Computed values

We ran DFT-PBE on ZrIrGa (space group Pnma) and found that its bulk modulus B is 157 GPa.
We ran DFT (r2SCAN) on Rb2NaLiO2 (space group P4/nmm) and found that its bulk modulus B is 30 GPa.